1. Mg₄Ga₂N [I4₁/amd, tetragonal]: LDA density of states within about 0.4 eV of the Fermi level 0.156 states/eV per atom
2. TbRh₃B₂ [P6/mmm, hexagonal], C_B defect, 1 of 12 replaced: HSE06 density of states within about 0.4 eV of the Fermi level 0.291 states/eV per atom, spin polarisation near the Fermi level -1.46 %, net spin moment of the cell 35.97 μB, largest spin moment on one atom 6.064 μB
3. Ca₃PtGa₃Sn₂ [P31m, trigonal], neutral V_Sn defect, supercell size: 27 atoms: optB88-vdW density of states within about 0.4 eV of the Fermi level 0.366 states/eV per atom
4. TaMn₄Rh [F4̄3m, cubic], Ti_Mn defect, 1 of 16 replaced: PBEsol (remark: doubtful: the average over energy may be far from the value at the Fermi level itself, and can even change the other way) density of states within about 0.4 eV of the Fermi level 1.238 states/eV per atom
5. Ba2Zn4Ga3Ge [C222], Cd substituting for Ga (5-fold site), 1 in 9: HSE06 density of states within about 0.4 eV of the Fermi level 0.382 states/eV per atom
6. Mn₂CrGeS₆ [R3, rhombohedral], neutral Geᵢ defect, supercell size: 30 atoms: MS-B86bl density of states within about 0.4 eV of the Fermi level 0.414 states/eV per atom, spin polarisation near the Fermi level -25.21 %, net spin moment of the cell 21.12 μB, largest spin moment on one atom 3.330 μB
7. Ti₆CN [P3̄1c, trigonal], neutral V_Ti defect, supercell size: 48 atoms: r2SCAN density of states within about 0.4 eV of the Fermi level 0.860 states/eV per atom
8. Ba₃TaSn₂O₉ [P4/mmm, tetragonal], N_O defect (site 4 of 4), 1 of 18 replaced: PBEsol density of states within about 0.4 eV of the Fermi level 0.044 states/eV per atom
9. Hf₄Ir₃Cu [I4/mmm, tetragonal], Zr_Hf defect, 25% Zr doping: LDA density of states within about 0.4 eV of the Fermi level 0.610 states/eV per atom
10. Sn₅Ge₇ [P4̄m2, tetragonal], Ga_Ge defect (site 4 of 4), 1 of 14 replaced: PBEsol density of states within about 0.4 eV of the Fermi level 0.157 states/eV per atom
11. stannous oxide, N_O defect in a sheet, 25% N doping: r2SCAN density of states within about 0.4 eV of the Fermi level 0.418 states/eV per atom
12. Sc₃RuAg₂ [P4/mmm, tetragonal]: PBEsol density of states within about 0.4 eV of the Fermi level 0.715 states/eV per atom
13. MgCuSi [P31m, trigonal], neutral Cu_Si defect (next to 6 Cu and 3 Mg), supercell size: 27 atoms: LDA density of states within about 0.4 eV of the Fermi level 0.349 states/eV per atom
14. Sc5S2 [C2/c]: r2SCAN+D3(BJ)-ATM density of states within about 0.4 eV of the Fermi level 0.907 states/eV per atom
15. Nb₃MnSe₆ [P6₃22, hexagonal]: r2SCAN+rVV10 density of states within about 0.4 eV of the Fermi level 0.380 states/eV per atom, spin polarisation near the Fermi level 40.17 %, largest spin moment on one atom 4.321 μB
16. ruthenium(III) bromide [P6₃/mcm, hexagonal], neutral Cuᵢ defect, supercell size: 24 atoms: r2SCAN+rVV10 density of states within about 0.4 eV of the Fermi level 0.621 states/eV per atom
17. Ni₂Cu₃Al₅ [Cm, monoclinic]: mBEEF density of states within about 0.4 eV of the Fermi level 0.282 states/eV per atom
18. Co₅NiS₈ [F4̄3m, cubic]: r2SCAN+rVV10 density of states within about 0.4 eV of the Fermi level 0.586 states/eV per atom
19. MnPt₇Ge₂Bi₂ [I4/mmm, tetragonal], neutral Nᵢ defect, supercell size: 24 atoms: PBEsol density of states within about 0.4 eV of the Fermi level 0.474 states/eV per atom, spin polarisation near the Fermi level 18.01 %, net spin moment of the cell 7.812 μB, largest spin moment on one atom 3.729 μB
20. Hf4C3Sb [P63/mmc], B substituting for C (site 1 of 2), 1 in 18: PBEsol (remark: doubtful) density of states within about 0.4 eV of the Fermi level 0.323 states/eV per atom
21. Sc₈Fe₂In₃Ga₃ [I4/mmm, tetragonal]: r2SCAN+rVV10 density of states within about 0.4 eV of the Fermi level 0.464 states/eV per atom
22. VFeRh₁₄ [P4/mmm, tetragonal], neutral Fe_Rh defect (site 2 of 5), supercell size: 32 atoms: r2SCAN density of states within about 0.4 eV of the Fermi level 1.032 states/eV per atom, spin polarisation near the Fermi level 0.32 %, net spin moment of the cell 11.7 μB, largest spin moment on one atom 3.442 μB
23. Ca₃LaTi₄O₁₂ [Pm, monoclinic]: N12 density of states within about 0.4 eV of the Fermi level 0.230 states/eV per atom
24. Mg5Zn [R32], neutral Zn vacancy, 48-atom cell: HSE03 (remark: doubtful) density of states within about 0.4 eV of the Fermi level 0.305 states/eV per atom